Simulation summary

1. SbAs3O6 (space group P4_332): HSE06 volume 19.2 Å³/atom
2. Y3Al5Si (space group P-62m): PBEsol volume 20.3 Å³/atom